compound	symmetry	theory	result
Hf3TiW8	R3m	DFT (r2SCAN)	electronic density of states near the Fermi level (within about 0.4 eV) 0.424 states/eV per atom
Ti2Ta2Al5Ni	P4mm	DFT (PBEsol)	density 7.117 g/cm3; mean distance to the closest neighbouring atom 2.707 Å; lattice parameter a 2.811 Å; c-axis lattice parameter 19.23 Å; average distance from the Al site to its first coordination shell 2.911 Å